Simulation summary

rev-vdW-DF2 run on hydroxyl-terminated α-Al₂O₃(0001) (bridging OH, 15.3 nm⁻²), ordered monolayer of the aminosilane C22H49NSi (O-H* + R-SiMe2(NMe2) → O-SiMe2R* + HNMe2, R = octadecyl) (remark: this kind of calculation missed its lab check) finished: optimal packing density among 2.04, 2.56 and 3.41 (lowest energy per molecule) = 2.56 molecules/nm²
r2SCAN+rVV10 on rev-vdW-DF2 geometries run on bare m-WO₃(001) surface, ordered monolayer of the amine C18H39N (R-NH2 → RNH2*, R = octadecyl) (remark: this kind of calculation missed its lab check) finished: surface density that minimises the energy per molecule, of the two values 1.84 and 3.69 = 3.69 molecules/nm²
rev-vdW-DF2 run on unmodified copper (100), ordered monolayer of the phosphonic acid C18H39O3P (R-PO(OH)2 → RPO3H* + ½ H2, R = octadecyl) (remark: this kind of calculation missed its lab check; at one density or more, a proton has passed between the heads, so the equation gives their average form) finished: optimal packing density among 3.94, 4.51 and 5.26 (lowest energy per molecule) = 4.51 molecules/nm²
BEEF-vdW on rev-vdW-DF2 geometries run on bare monoclinic HfO2(001), ordered monolayer of the thiol C12H10S (R-SH → RS* + H*, R = biphenyl-4-yl, H* on a surface anion) (remark: this kind of calculation missed its lab check; at one density or more, includes a rearrangement of the surface) finished: surface density that minimises the energy per molecule, of the two values 2.53 and 3.79 = 2.53 molecules/nm²
optB88-vdW on rev-vdW-DF2 geometries run on bare Cu2O(111), ordered monolayer of the alcohol C4H10O (R-OH → RO* + H*, R = butyl, H* on a surface anion) (remark: this kind of calculation missed its lab check; a non-stoichiometric surface may be more stable; at one density or more, not every molecule is bonded to the surface; at one density or more, protons moved, so the layer isn't quite the equation's product; at one density or more, includes a rearrangement of the surface) finished: surface density that minimises the energy per molecule, of the two values 3.23 and 4.84 = 3.23 molecules/nm²
BEEF-vdW on rev-vdW-DF2 geometries run on α-quartz SiO2(0001) with 9.7 geminal silanols per nm², ordered monolayer of the aminosilane C15H35NOSi (O-H* + R-SiMe2(NMe2) → O-SiMe2R* + HNMe2, R = 11-hydroxyundecyl) (remark: this kind of calculation missed its lab check) finished: optimal packing density among 1.95, 2.44 and 3.25 (lowest energy per molecule) = 1.95 molecules/nm²
rev-vdW-DF2 run on bare W(110), ordered monolayer of the phosphonic acid C4H11O3P (R-PO(OH)2 → RPO3* + H2, R = butyl) (remark: this kind of calculation missed its lab check) finished: optimal packing density among 3.54, 4.04 and 4.72 (lowest energy per molecule) = 4.72 molecules/nm²
optB88-vdW on rev-vdW-DF2 geometries run on unmodified cobalt (0001), ordered monolayer of the phosphonic acid C11H23O3P (R-PO(OH)2 → RPO3H* + ½ H2, R = undec-10-enyl) (remark: this kind of calculation missed its lab check) finished: optimal packing density among 3.17, 3.81 and 4.76 (lowest energy per molecule) = 4.76 molecules/nm²
optB88-vdW on rev-vdW-DF2 geometries run on bare Ag(111), ordered monolayer of the phosphonic acid C10H6F17O3P (R-PO(OH)2 → RPO3H* + ½ H2, R = 1H,1H,2H,2H-perfluorodecyl) (remark: this kind of calculation missed its lab check) finished: optimal packing density among 2.32, 2.78 and 3.47 (lowest energy per molecule) = 3.47 molecules/nm²
rev-vdW-DF2 run on unmodified ruthenium (0001), ordered monolayer of the carboxylic acid C13H10O2 (R-COOH → RCOO* + ½ H2, R = biphenyl-4-yl) (remark: this kind of calculation missed its lab check) finished: optimal packing density among 3.17, 3.97 and 4.54 (lowest energy per molecule) = 4.54 molecules/nm²
rev-vdW-DF2 run on Si(111), with one H on each top Si atom, ordered monolayer of the alkene C10H20 (Si-H* + R-CH=CH2 → Si-CH2CH2R*, R = octyl) (remark: this kind of calculation missed its lab check) finished: optimal packing density among 3.13, 3.91 and 5.21 (lowest energy per molecule) = 3.91 molecules/nm²
r2SCAN+rVV10 on rev-vdW-DF2 geometries run on unmodified molybdenum (110), ordered monolayer of the thiol C11H24S (R-SH → RS* + ½ H2, R = undecyl) (remark: this kind of calculation missed its lab check) finished: optimal packing density among 3.58, 4.09 and 4.77 (lowest energy per molecule) = 3.58 molecules/nm²
BEEF-vdW on rev-vdW-DF2 geometries run on bare m-ZrO₂(1̄11) surface, ordered monolayer of the phosphonic acid C2H7O3P (R-PO(OH)2 → RPO3H* + H*, R = ethyl, H* on a surface anion) (remark: this kind of calculation missed its lab check; at one density or more, a proton has passed between the heads, so the equation gives their average form; at one density or more, protons moved, so the layer isn't quite the equation's product) finished: surface density that minimises the energy per molecule, of the two values 2.25 and 4.51 = 2.25 molecules/nm²
optB88-vdW on rev-vdW-DF2 geometries run on anatase-type TiO₂ with a clean exposed (101) plane, ordered monolayer of the sulfonic acid C18H38O3S (R-SO3H → RSO3* + H*, R = octadecyl, H* on a surface anion) (remark: this kind of calculation missed its lab check) finished: optimal packing density among 2.58, 3.45 and 5.17 (lowest energy per molecule) = 2.58 molecules/nm²
BEEF-vdW on rev-vdW-DF2 geometries run on unmodified gold (111), ordered monolayer of the phosphonic acid C8H19O3P (R-PO(OH)2 → RPO3* + H2, R = octyl) (remark: this kind of calculation missed its lab check; without the herringbone reconstruction) finished: optimal packing density among 3.43, 3.92 and 4.58 (lowest energy per molecule) = 3.43 molecules/nm²
rev-vdW-DF2 run on bare TiN(100) surface, ordered monolayer of the phosphonic acid C12H27O3P (R-PO(OH)2 → RPO3* + H2, R = dodecyl) (remark: this kind of calculation missed its lab check) finished: optimal packing density among 3.2, 3.74 and 4.48 (lowest energy per molecule) = 3.20 molecules/nm²